Computed values

orthorhombic MoPt (Pmma), uniaxial [100] strain of +0.5%
functional: MEAM (force field)
volume: 14.8 Å³ per atom

Co2PdGeSi2 (P4/mmm), at 6 GPa
functional: PET-OMat-S (machine-learned potential)
remark: doubtful: it relaxed to a cell whose proportions differ from the given one's by over 8%
volume: 12.2 Å³ per atom

orthorhombic MoAl (Pmma)
functional: GGA-PBEsol
volume: 15.0 Å³ per atom

monoclinic Ge$_6$Si$_5$C$_3$ (Cm), external pressure of 2 GPa
functional: r²SCAN
volume: 16.4 Å³ per atom